[r2SCAN+rVV10] Ba2Cu2PuSe5 (C2/m): total magnetic moment per atom = 0.0 μB/atom
[r2SCAN meta-GGA] EuNiAs2 (Cmcm): total magnetic moment per atom = 0.0 μB/atom
[r2SCAN meta-GGA] Co2AgZn9 (P4/mmm): total magnetic moment per atom = 0.0 μB/atom
[r2SCAN+U] KNa2PuBr6 (R3): total magnetic moment per atom = 0.5 μB/atom
[r2SCAN meta-GGA] Zr8Fe2Rh (C2/m): total magnetic moment per atom = 0.0 μB/atom
[r2SCAN meta-GGA] KNiNp2S4 (Cmcm): total magnetic moment per atom = 0.9 μB/atom
[r2SCAN+rVV10] BaNiScTe3 (C2/m): total magnetic moment per atom = 0.0 μB/atom
[r2SCAN meta-GGA] La2MgCo9 (R3m): total magnetic moment per atom = 1.1 μB/atom
[r2SCAN meta-GGA] Ba2InNpO6 (Fm-3m): total magnetic moment per atom = 0.0 μB/atom
[r2SCAN meta-GGA] Fe2Pt3Zn (P4/mmm): total magnetic moment per atom = 1.2 μB/atom
[r2SCAN+U] MnW(PO4)2 (P21/m): total magnetic moment per atom = 0.0 μB/atom
[r2SCAN meta-GGA] GdCoIn5 (P4/mmm): total magnetic moment per atom = 0.0 μB/atom
[r2SCAN meta-GGA] Li2MgRuO4 (P2/m): total magnetic moment per atom = 0.0 μB/atom
[r2SCAN+U] K3CaPu2O6 (C2/m): total magnetic moment per atom = 0.8 μB/atom
[r2SCAN meta-GGA] CaRh2As2 (I4/mmm): total magnetic moment per atom = 0.0 μB/atom
[r2SCAN meta-GGA] Y4RhAl3 (Pmm2): total magnetic moment per atom = 0.1 μB/atom
[r2SCAN+rVV10] C10H20CuN2O4 (P1): total magnetic moment per atom = 0.0 μB/atom
[r2SCAN+U] Rb2SrPu2O7 (Aem2): total magnetic moment per atom = 0.0 μB/atom
[r2SCAN+rVV10] Cs2MgCrS4 (Fddd): total magnetic moment per atom = 0.0 μB/atom
[r2SCAN+U] Ca2ZnFeSi4O12 (C2): total magnetic moment per atom = 0.0 μB/atom
[r2SCAN meta-GGA] Co8Ge2B3 (Pmmn): total magnetic moment per atom = 0.0 μB/atom
[r2SCAN+U] NiCr(PO4)2 (P1): total magnetic moment per atom = 0.2 μB/atom
[r2SCAN meta-GGA] CrRh3Pt2 (Cmmm): total magnetic moment per atom = 0.0 μB/atom
[r2SCAN meta-GGA] TaFePd14 (P4/mmm): total magnetic moment per atom = 0.3 μB/atom
[r2SCAN meta-GGA] CeFeSiN (P4/nmm): total magnetic moment per atom = 0.7 μB/atom
[r2SCAN meta-GGA] La2MgNbO6 (P2_1/c): total magnetic moment per atom = 0.1 μB/atom
[r2SCAN+U] CaLaFeTaO6 (Pc): total magnetic moment per atom = 0.0 μB/atom
[r2SCAN+U] HgMnF6 (R-3): total magnetic moment per atom = 0.4 μB/atom
[r2SCAN meta-GGA] TiNi14Sn (P4/mmm): total magnetic moment per atom = 0.4 μB/atom
[r2SCAN meta-GGA] Ta2CrAl3 (R-3m): total magnetic moment per atom = 0.0 μB/atom
[r2SCAN meta-GGA] Zr2Cu2In (P42/mnm): total magnetic moment per atom = 0.2 μB/atom
[r2SCAN+rVV10] Cs3PaPu2S6 (C2/m): total magnetic moment per atom = 1.0 μB/atom